Simulation summary

With HSE, we obtain for SrCaH₄ (P2₁/m) a calculated least direct gap of 4.79 eV.
Calculations on SrLaCuFeO5 (P2/m) with r²SCAN+U yield a formation energy of -2.42 eV/atom.